Y2CrRuO7 (Imma) | r²SCAN+U | distance between the nearest ruthenium and oxygen atoms: 1.94 angstrom | distance between the nearest chromium and oxygen atoms: 1.98 angstrom | distance between the nearest yttrium and oxygen atoms: 2.17 angstrom